Simulation summary

Q: What does DFT-HSE06 give for C on Si's site next to F on C's site in 4H-SiC [P63mc] (4H polytype, charge +2, spin 1/2, on the hexagonal site of Si and the quasi-cubic site of C, about Cs symmetry, nucleus: C with 1 C at 1.56 Å and 3 Si at 1.92 to 1.94 Å, 1.56 Å from the atom with the most spin, mean of 2 alike)?
A: The A_iso(¹³C) is -22.0 MHz, the dipolar part of the ¹³C hyperfine interaction, (A∥ − A_iso)/2 is 1.81 MHz, the integrated spin magnetization in the atom's Voronoi volume is 0.016 electrons, the spin-up minus spin-down s occupation in the atom's PAW sphere is -0.004 electrons and the p-orbital spin population in the atom's PAW sphere is -0.007 electrons.